DFT results

Crystal; Space group; System; Method; Result
AcGaO3 (actinium gallium oxide); Pm-3m; -; G0W0@r2SCAN; calculated band gap by G0W0 5.61 eV
TaNbC (tantalum niobium carbide); P3m1; N in an interstitial position (N_i); DFT (r2SCAN); "binding energy of one added N atom 1.74 eV; volume that one added N atom takes up 1.9 Å³; change of the cell's net moment with one N atom added 0.00 μB"